Computed values

DFT-PBEsol gives C54-TiSi2(001) surface (6.4 Å film) a work function φ of 3.9 eV. Experimentally, TiSi2 (Fddd) has a work function of 4.1 eV.

DFT-PBE predicts that the (001) surface of Rh (Fm-3m) (9.5 Å film) has a work function φ of 5.1 eV. When Rh (fcc, Fm-3m) is measured, the work function is 4.8 eV (photoelectric).

DFT-PBEsol gives Ni2Cu3(100) surface (C2/m, no. 12) (7.2 Å film) a work function φ of 4.9 eV.

DFT-PBE gives a (110) surface slab of Nb (about 9 Å thick, with Au for the outermost Nb) a work function φ of 4.6 eV.

DFT-PBEsol gives the (11-20) surface of LiCdO2 (R-3m) (6.4 Å film) a work function φ of 5.7 eV.

DFT-PBE predicts that TiCrC2(11-20) surface (R-3m, no. 166) (7.3 Å film) (remark: doubtful) has a work function φ of 4.3 eV.

DFT-r2SCAN predicts that ZrTiSi4(110) surface (F222, no. 22) (4.2 Å film) has a work function φ of 3.5 eV.

r2SCAN+rVV10 gives YCo2Ge2(100) surface (I4/mmm, no. 139) (5.9 Å film) a work function φ of 4.2 eV.

DFT-PBEsol predicts that the (001) surface of Pt (Fm-3m) (13.7 Å film) has a work function φ of 5.8 eV. As measured, Pt (fcc (A1), Fm-3m) has a work function of 5.3 eV (thermionic).

DFT-PBE predicts that a (10-10) surface slab of Pd (about 14 Å thick) has a work function φ of 5.2 eV.

DFT (LDA) gives Cu2Sb-type MnAlGe(100) surface (5.8 Å film) a work function φ of 4.5 eV.

DFT-PBEsol predicts that C14 TaCo2(10-10) surface (4.1 Å film) has a work function φ of 4.2 eV.

DFT-PBEsol predicts that InBAlAs3(100) surface (Imm2, no. 44) (5.7 Å film) has a work function φ of 4.7 eV.

DFT-PBE predicts that CuAl4(001) surface (C2/m, no. 12) (17.8 Å film) has a work function φ of 4.2 eV.

DFT-r2SCAN predicts that VWCN(11-20) surface (R3m, no. 160) (7.6 Å film) has a work function φ of 4.2 eV.

DFT-PBEsol gives Pt2GeSi(010) surface (Pmc21, no. 26) (6.0 Å film) a work function φ of 4.8 eV.

DFT (LDA) predicts that CaPd2As2(100) surface (I4/mmm, no. 139) (8.6 Å film) has a work function φ of 4.4 eV.

PBE+D3(BJ) gives an ultrathin sheet of Sr2CuO2I2 (I4/mmm, no. 139) (1 layer) a work function φ of 6.0 eV.

DFT-PBEsol gives the (001) surface of Ni3Zn2Sn2 (C2/m) (9.4 Å film) a work function φ of 4.4 eV.

DFT (LDA) gives a (111) film of Cu (about 8 Å thick, with Pd for the outermost Cu) (remark: doubtful) a work function φ of 5.6 eV.

DFT-PBE gives Pt2NiCd(010) surface (C2/m, no. 12) (8.3 Å film) a work function φ of 4.5 eV.

DFT (LDA) predicts that fcc Al(001) surface (4.0 Å film) (remark: doubtful: the result may have an error that comes from the set-up or the analysis) has a work function φ of 4.5 eV. Measurements on it find a work function of 4.41 eV (fcc, (001) face).

DFT-PBEsol gives a (100) film of TiGa3 (about 8 Å thick, with Al for the outermost Ga) a work function φ of 4.4 eV.

DFT-PBEsol gives the (010) surface of orthorhombic NiGe (Pnma) (6.9 Å film) a work function φ of 4.7 eV.